First-principles data

Q: What does mBEEF give for Mg-site Au (AuMg) in rocksaline MgMoN2 (1 in 8) (remark: doubtful)?
A: The net spin moment of the cell is 0.399 μB and the largest spin moment on one atom is 0.139 μB.

Q: What does MGGAC give for a neutral Cl interstitial in vacancy-ordered double perovskite Rb2ZrCl6 (Fm-3m) (36-atom cell)?
A: The net spin moment of the cell is 1 μB and the largest spin moment on one atom is 0.366 μB.

Task: estimate the PBEsol+SOC result for Zn-site Ni (NiZn) in ZnTe (P6422, #181) (1 in 12) (remark: doubtful: the moment doesn't fit the electron count, so bands are partly filled on this k-mesh).
Answer: net spin moment of the cell 1.091 μB, largest spin moment on one atom 0.700 μB and largest orbital moment on one atom, in size 0.111 μB

Task: estimate the r2SCAN+D3(BJ) result for Bi-site Gd (GdBi) in tetradymite (Bi2Te2S) (R-3m, #166) (1 in 14).
Answer: net spin moment of the cell 7 μB and largest spin moment on one atom 6.974 μB

Task: estimate the r²SCAN result for a neutral O vacancy (VO) (site 1 of 3) in Ba3Fe3Si2TaO14 (P321, #150) (46-atom cell) (remark: not the ground state).
Answer: net spin moment of the cell 30 μB and largest spin moment on one atom 3.872 μB

Q: What does r²SCAN give for O-site N (N_O) (site 3 of 6) in ZnIn2VO6 (P1, #1) (1 in 18)?
A: The net spin moment of the cell is 2 μB and the largest spin moment on one atom is 0.812 μB.

Task: estimate the r²SCAN result for vanadium-site W (W_V) in tetragonal scheelite BiVO4 (1 in 4).
Answer: net spin moment of the cell 1 μB and largest spin moment on one atom 0.368 μB

Task: estimate the r²SCAN result for neutral interstitial N (N_i) in Ga3AlN3P (Pm, #6) (32-atom cell).
Answer: net spin moment of the cell 0.926 μB and largest spin moment on one atom 0.152 μB

Task: estimate the N12 result for a neutral F vacancy (VF) (site 1 of 3) in a sheet of In3SeF7 (33-atom cell) (remark: doubtful).
Answer: net spin moment of the cell 0.500 μB and largest spin moment on one atom 0.051 μB

Task: estimate the r2SCAN+rVV10 result for N-site C (CN) (next to 1 Zr) in Ba2ZrTiN4 (P4mm, #99) (1 in 16) (remark: doubtful).
Answer: net spin moment of the cell 1 μB

Q: What does r2SCAN+D3(BJ)-ATM give for O-site P (PO) (4-fold site) in orthorhombic LaInO3 (Pnma, #62) (1 in 24)?
A: The net spin moment of the cell is 1 μB and the largest spin moment on one atom is 0.464 μB.

Q: What does GGA-PBEsol give for Br-site S (SBr) in Cs2PdI2Br4 (I4/mmm, #139) (1 in 16)?
A: The net spin moment of the cell is 1 μB and the largest spin moment on one atom is 0.401 μB.

Q: What does PBEsol+SOC give for S-site As (AsS) (next to 1 Th) in Cs2BaThS4 (P2/m, #10) (25% As) (remark: doubtful: the moment doesn't fit the electron count, so bands are partly filled on this k-mesh)?
A: The net spin moment of the cell is 0.584 μB, the largest spin moment on one atom is 0.191 μB and the largest orbital moment on one atom, in size is 0.024 μB.

Task: estimate the r²SCAN result for Co-site vanadium in TiCo (Pm-3m, #221) (1 in 16) (remark: doubtful).
Answer: net spin moment of the cell 11.45 μB

Task: estimate the GGA-PBEsol result for Te substituting for Ta in NiTa2O6 (P42/mnm) (1 in 8) (remark: doubtful: the moment doesn't fit the electron count, so bands are partly filled on this k-mesh).
Answer: net spin moment of the cell 7.667 μB and largest spin moment on one atom 1.550 μB

Q: What does rSCAN give for O-site F (FO) (6-fold site) in La2O3 (C2/m, #12) (under -1% of biaxial strain in the (11-20) plane, 1 in 18) (remark: doubtful)?
A: The net spin moment of the cell is 0.001 μB and the largest spin moment on one atom is 0.000 μB.

Q: What does r²SCAN give for Cd substituting for Ir in NaBaIrH6 (F-43m) (1 in 4)?
A: The net spin moment of the cell is 1 μB and the largest spin moment on one atom is 0.067 μB.

Q: What does r2SCAN+rVV10 give for I-site Se (SeI) in Cs2LiCrI6 (P-3m1, #164) (1 in 18) (remark: doubtful)?
A: The net spin moment of the cell is 8 μB and the largest spin moment on one atom is 3.190 μB.

Task: estimate the GGA-PBEsol result for a neutral Ga vacancy (VGa) in Na2Ga2GeS6 (Fdd2, #43) (44-atom cell).
Answer: net spin moment of the cell 1 μB and largest spin moment on one atom 0.333 μB

Q: What does DFT-LDA give for Cu-site Cr (CrCu) in chalcopyrite CuAlS2 (1 in 10)?
A: The net spin moment of the cell is 5 μB and the largest spin moment on one atom is 4.498 μB.

Task: estimate the DD-RSH-CAM result for Sn substituting for As (site 3 of 3) in Al6P2As3Sb (P3m1) (1 in 9) (remark: doubtful).
Answer: net spin moment of the cell 0.000 μB and largest spin moment on one atom 0.071 μB

Q: What does vdW-DF2 give for Hf substituting for Gd in Gd2Ti2O7 (Fd-3m) (1 in 8)?
A: The net spin moment of the cell is 48 μB and the largest spin moment on one atom is 6.726 μB.

Q: What does DFT-LDA give for neutral interstitial O (O_i) in calcite-type FeBO3 (40-atom cell)?
A: The net spin moment of the cell is 0.000 μB and the largest spin moment on one atom is 3.474 μB.

Q: What does r²SCAN give for Co substituting for Hg in zinc-blende HgSe (F-43m) (3.7% Co) (remark: doubtful: the moment doesn't fit the electron count, so bands are partly filled on this k-mesh)?
A: The net spin moment of the cell is 2.75 μB and the largest spin moment on one atom is 2.407 μB.